Simulation summary

tetragonal Cu2CdGeSe4 | r²SCAN | lattice thermal conductivity along the a axis at 300 K from the Boltzmann transport equation with r2SCAN 4.31 W m-1 K-1 | lattice thermal conductivity along the b axis at 300 K (BTE, r2SCAN) 4.31 W m-1 K-1 | κL along c at 300 K (r2SCAN-BTE) 3.85 W m-1 K-1 | κ-weighted median phonon MFP (r2SCAN, BTE, 300 K) 129.9 nm | average lattice thermal conductivity κL at 300 K without isotope scattering (Boltzmann transport equation, r2SCAN) 4.19 W m-1 K-1 | proportion of the scattering of heat-conducting phonons due to four-phonon processes at 300 K with the r²SCAN meta-GGA 18 %
AgThNTe (No. 129) | MPB, on r²SCAN with the gap of HSE06 | minimum waveguide pitch (two guides, λ = 633 nm) 460 nm